Computed values

With r2SCAN+rVV10, we obtain for a substrate-free ZrO₂ film 6 cation layers thick, cut parallel to the (1̄11) plane of the monoclinic P21/c crystal (bare, doped with 1 Ca for Zr and 1 O vacancy per 44 Å² cell, dopants in the middle layers) (remark: not checked against measurements) an E_sol(Ca) per Ca, rocksalt CaO absorbed, monoclinic ZrO₂ expelled of 1.504 eV per Ca and an absolute difference in vacuum-level step between the doped and undoped films of 0.09 eV.
Calculations on a freestanding anatase-phase (I41/amd) TiO₂ nanosheet with (101) faces and 6 cation layers (2×1 cell, bare, doped with 1 Ca for Ti and 1 O vacancy per 39 Å² cell, dopants in the middle layers) with r2SCAN+rVV10 (remark: not checked against measurements) yield a solution energy (taking up rock-salt CaO and giving off rutile TiO2) of 1.554 eV per Ca and an absolute difference in vacuum-level step between the doped and undoped films of 0.06 eV.